Simulation summary

Q: What does r²SCAN+rVV10 give for the reaction Ga(CH3)3(g) → Ga(CH3)2* + CH3* (dissociative adsorption) at the two atoms of one dimer (bare Ge and bare Ge) on otherwise H-terminated Ge(001)-(2×1) (2.56 nm² cell) (remark: this method missed its lab check on barriers; no saddle was found; the barrier from the intact adsorbed state is unknown)?
A: The activation barrier relative to the start of the reaction pathway is 0.00 eV.

Task: estimate the rev-vdW-DF2//r²SCAN+rVV10 result for the reaction SbH* → Sb* + H* (decomposition of an adsorbed fragment; the group's H moves to a surface Si atom that is two bonds from its site) bridging the two atoms of one dimer (Si and Si) on otherwise bare Si(001)-(2×1) (2.36 nm² cell) (remark: r2SCAN+rVV10 missed its lab check on barriers).
Answer: activation energy E_a 0.36 eV and reverse barrier 0.80 eV

Q: What does ωB97M-V//r²SCAN+rVV10 give for the reaction tBuCOOH → O2CtBu* + H* (by O-H scission, opening one of the surface's Si-O bonds; tBuCOOH = pivalic acid) on amorphous SiO₂ with a methylated surface, used as a model of SiOCH, having 2.8 Si-CH₃ and 1.4 OH per square nanometer (1.45 nm² cell) (remark: r2SCAN+rVV10 missed its lab check on barriers; one patch of a glass that a learned potential made; the slab may have a lower form)?
A: The activation barrier from the adsorbed state is 1.18 eV and the apparent barrier (transition state vs. separated reactants) is 0.26 eV.

Task: estimate the rev-vdW-DF2//r²SCAN+rVV10 result for the reaction N-H* + Hf(MeCp)2Me(OMe) → N-Hf(MeCp)2(OMe)* + CH4 (first ligand exchange) on β-Si3N4(0001) with 6.0 NH2 and 6.0 NH per nm² (1.50 nm² cell) (remark: r2SCAN+rVV10 missed its lab check on barriers).
Answer: activation energy from the adsorbed state 1.58 eV, apparent activation energy (TS relative to the separated reactants) 0.93 eV, barrier for the back reaction of the adsorbed products 2.11 eV and max(E_j − E_i) over all states i and later states j of the reaction path, including the desorbed state 1.58 eV

Q: What does HSE06-D3(BJ)//r²SCAN+rVV10 give for the reaction Ru(EtCp)* + H2 → RuH(EtCp)* + H* (with that H on an atom that held the fragment) on amorphous Al₂O₃ (7.2 OH per nm²) with Ru(EtCp)2 chemisorbed at a surface O-H site as O-Ru(EtCp)* after loss of one ethylcyclopentadiene molecule (1.11 nm² cell) (remark: not checked against measurements; one patch of a glass that a learned potential made; the adsorbed molecule has a nearly broken bond; the slab has a lower form)?
A: The activation barrier from the adsorbed state is 0.88 eV.

Task: estimate the rev-vdW-DF2//r²SCAN+rVV10 result for the reaction Mo(PhEt)2 → C16H19Mo* + H* (by C-H scission; Mo(PhEt)2 = bis(ethylbenzene)molybdenum) at a full inhibitor layer of bis(dimethylamino)dimethylsilane (bound by SiMe2(NMe2)2 → SiC6H17N2* + ½ H2; 2.0 per nm²), less one molecule per cell, on bare molybdenum(110) (1.54 nm² cell) (remark: not checked against measurements; a spectator ligand has slipped on or left its metal).
Answer: activation barrier from the adsorbed state 0.03 eV

Q: What does r²SCAN+rVV10 give for the reaction Si-O + HF → Si-F + H-O of one molecule with one Si-O bond in amorphous Si₂N₂O network (at the bond with the lowest transition state found) (remark: barely checked against measurements; a learned potential made the glass; probably about 0.2 eV too low, to judge by coupled cluster on molecules; the molecule may have easier ways to react; the attacked bond doesn't fully break)?
A: The activation energy E_a from the lowest-energy pre-reaction state at the bond is 0.63 eV.

Task: estimate the rev-vdW-DF2//r²SCAN+rVV10 result for the reaction HCOOH → O2CH* + H* (by O-H scission, with the H going to the surface's N) on bare TiN(100) surface (1.16 nm² cell) (remark: r2SCAN+rVV10 missed its lab check on barriers).
Answer: activation barrier from the adsorbed state 0.01 eV and apparent barrier (transition state vs. separated reactants) -1.00 eV

Q: What does RPBE//r²SCAN+rVV10 give for the reaction NH3(g) → NH2* + H* (dissociative adsorption; NH2 goes to the Ga adatom and H to the N rest atom) at an adatom and the nearest rest atom (bare Ga and bare N) on clean GaN(000-1) 2x2, Ga adatom model (1.05 nm² cell) (remark: r2SCAN+rVV10 missed its lab check on barriers)?
A: The activation energy from the adsorbed state is 0.21 eV, the apparent activation energy (TS relative to the separated reactants) is -0.67 eV and the reverse barrier is 1.68 eV.

Q: What does optB88-vdW//r²SCAN+rVV10 give for the reaction MoF6 → MoF5* + F* on amorphous TiO₂ with 4.1 OH/nm² (1.46 nm² cell) (remark: r2SCAN+rVV10 missed its lab check on barriers; a lower path may exist; one patch of a glass that a learned potential made)?
A: The activation barrier from the adsorbed state is 0.42 eV and the apparent barrier (transition state vs. separated reactants) is -0.35 eV.

Q: What does r²SCAN+rVV10 give for the reaction [C2H3O2]* + MoO2Cl2 → Cl* + [C2H3O2]MoO2Cl* at a full inhibitor layer of acetic acid (bound by AcOH → C2H3O2* + ½ H2; 7.4 per nm²) on bare tungsten(110) (1.48 nm² cell) (remark: not checked against measurements; an unconfirmed saddle; the adsorbed precursor is ionized, so this holds only at about one per cell)?
A: The activation barrier from the adsorbed state is 1.99 eV.

Task: estimate the rev-vdW-DF2//r²SCAN+rVV10 result for the reaction Ti(NMe2)4 → Ti(NMe2)3* + NMe2* (dissociative adsorption) on Ru(0001)-(2×2)-O surface (0.25 ML, hcp sites) (1.01 nm² cell) (remark: r2SCAN+rVV10 missed its lab check on barriers; a higher saddle may lie on the way; crowded by its periodic images; other bonds change too; the saddle covers only a later part of the step).
Answer: activation barrier relative to the start of the reaction pathway 0.07 eV, apparent activation energy (TS relative to the separated reactants) -1.94 eV, reverse barrier 0.17 eV and ΔE‡_overall, largest rise from any state to a subsequent one 0.07 eV

Q: What does r²SCAN+rVV10 give for the etch step (*Ge)2(*SiH)Ge(OH) + H2O(g) → (*Ge)2Ge(OH)2 + *SiH2 (H2O breaking the Ge-Si dimer bond) on Si₀.₅Ge₀.₅(100)-2×1 capped with one H per dimer atom (1.22 nm² cell) (remark: this method missed its lab check on barriers; one random arrangement of the alloy)?
A: The activation energy from the adsorbed state is 1.43 eV, the energy of the transition state relative to the isolated reactants is 0.93 eV and the reverse barrier is 1.34 eV.

Q: What does r²SCAN+rVV10 give for the reaction Ti(NMe2)4 → C8H23N4Ti* + H* (by C-H scission; Ti(NMe2)4 = tetrakis(dimethylamido)titanium) on bare cobalt(0001) (0.84 nm² cell) (remark: this method missed its lab check on barriers; crowded by its periodic images)?
A: The activation barrier from the adsorbed state is 0.60 eV and the apparent barrier (transition state vs. separated reactants) is -1.65 eV.

Q: What does RPBE//r²SCAN+rVV10 give for the reaction triazole → C2H2N3* + H* (by N-H scission; triazole = 1,2,4-triazole) on bare copper(111) (0.88 nm² cell) (remark: r2SCAN+rVV10 missed its lab check on barriers)?
A: The activation barrier from the adsorbed state is 1.20 eV and the apparent barrier (transition state vs. separated reactants) is 1.15 eV.